r2SCAN+rVV10 run on C22H18CuN2O18Yb2 [P-1] finished: electric field gradient (EFG) V_zz at nitrogen nuclei = -5.64 ×10²¹ V/m², η_Q(N) = 0.08, magnitude of the N quadrupole coupling constant = 2.79 MHz, highest N NQR frequency = 2.14 MHz, electric field gradient (EFG) V_zz at copper nuclei = -9.12 ×10²¹ V/m², η_Q(Cu) = 0.49
r2SCAN run on SnTa4Se8 [P63/mmc] finished: electric field gradient (EFG) V_zz at tin nuclei = -0.64 ×10²¹ V/m², η_Q(Sn) = 0.00
r2SCAN run on Ba-Ag-Sn compound Ba2Ag2Sn [C2/c] finished: electric field gradient (EFG) V_zz at barium nuclei = 5.85 ×10²¹ V/m², η_Q(Ba) = 0.40, magnitude of the Ba quadrupole coupling constant = 33.4 MHz, highest Ba NQR frequency = 17.1 MHz, electric field gradient (EFG) V_zz at silver nuclei = 17.6 ×10²¹ V/m², η_Q(Ag) = 0.23
r2SCAN run on copper vanadium oxide (CuVO3) [Cm] finished: electric field gradient (EFG) V_zz at copper nuclei = 3.72 ×10²¹ V/m², η_Q(Cu) = 0.91, magnitude of the Cu quadrupole coupling constant = 19.8 MHz, highest Cu NQR frequency = 11.2 MHz, electric field gradient (EFG) V_zz at vanadium nuclei = 3.82 ×10²¹ V/m², η_Q(V) = 0.94
r2SCAN+rVV10 run on Li2Pb3ThTe6 [C2/m] finished: electric field gradient (EFG) V_zz at lithium nuclei = -0.006 ×10²¹ V/m², η_Q(Li) = 0.34, magnitude of the Li quadrupole coupling constant = 0.0061 MHz, highest Li NQR frequency = 0.0031 MHz, electric field gradient (EFG) V_zz at thorium nuclei = 4.08 ×10²¹ V/m², η_Q(Th) = 0.42
r2SCAN run on sodium terbium molybdenum oxide (Na5TbMo4O16) [I4_1/a] finished: electric field gradient (EFG) V_zz at molybdenum nuclei = -6.89 ×10²¹ V/m², η_Q(Mo) = 0.17, magnitude of the Mo quadrupole coupling constant = 3.67 MHz, highest Mo NQR frequency = 1.09 MHz
r2SCAN run on Ba2Rh4Si5 [Cmcm] finished: electric field gradient (EFG) V_zz at barium nuclei = 17.2 ×10²¹ V/m², η_Q(Ba) = 0.17, magnitude of the Ba quadrupole coupling constant = 98.4 MHz, highest Ba NQR frequency = 49.4 MHz
r2SCAN run on Zr-Rh-Au compound Zr6RhAu5 [C2/m] finished: electric field gradient (EFG) V_zz at rhodium nuclei = -7.48 ×10²¹ V/m², η_Q(Rh) = 0.47
r2SCAN run on lanthanum iridium telluride (La6Ir3Te) [P2_1/m] finished: electric field gradient (EFG) V_zz at tellurium nuclei = 4.98 ×10²¹ V/m², η_Q(Te) = 0.55
r2SCAN+rVV10 run on TbH2Br [R-3m] finished: electric field gradient (EFG) V_zz at bromine nuclei = 3.67 ×10²¹ V/m², η_Q(Br) = 0.00, magnitude of the Br quadrupole coupling constant = 27.4 MHz, highest Br NQR frequency = 13.7 MHz
r2SCAN run on La4Au3Sn [Pmm2] finished: electric field gradient (EFG) V_zz at tin nuclei = -7.66 ×10²¹ V/m², η_Q(Sn) = 0.51
r2SCAN run on potassium thallium cadmium fluoride (K2TlCd2F7) [I4/mmm] finished: electric field gradient (EFG) V_zz at cadmium nuclei = -2.00 ×10²¹ V/m², η_Q(Cd) = 0.00
r2SCAN run on SrIr2Al2 [P4/nmm] finished: electric field gradient (EFG) V_zz at strontium nuclei = -0.53 ×10²¹ V/m², η_Q(Sr) = 0.00, magnitude of the Sr quadrupole coupling constant = 3.88 MHz, highest Sr NQR frequency = 0.646 MHz
r2SCAN run on RuYGeSi [P2_1/m] finished: electric field gradient (EFG) V_zz at yttrium nuclei = 2.36 ×10²¹ V/m², η_Q(Y) = 0.75, electric field gradient (EFG) V_zz at ruthenium nuclei = -3.29 ×10²¹ V/m², η_Q(Ru) = 0.36, magnitude of the Ru quadrupole coupling constant = 36.6 MHz, highest Ru NQR frequency = 10.7 MHz
r2SCAN+rVV10 run on Cd2K2SeS2 [C2/m] finished: electric field gradient (EFG) V_zz at selenium nuclei = 30.8 ×10²¹ V/m², η_Q(Se) = 0.28, electric field gradient (EFG) V_zz at sulfur nuclei = 3.32 ×10²¹ V/m², η_Q(S) = 0.46, magnitude of the S quadrupole coupling constant = 5.57 MHz, highest S NQR frequency = 2.88 MHz
r2SCAN+rVV10 run on Zn3AsI2Cl [Pm] finished: electric field gradient (EFG) V_zz at arsenic nuclei = -3.67 ×10²¹ V/m², η_Q(As) = 0.95, magnitude of the As quadrupole coupling constant = 27.6 MHz, highest As NQR frequency = 15.8 MHz, electric field gradient (EFG) V_zz at chlorine nuclei = -10.6 ×10²¹ V/m², η_Q(Cl) = 0.11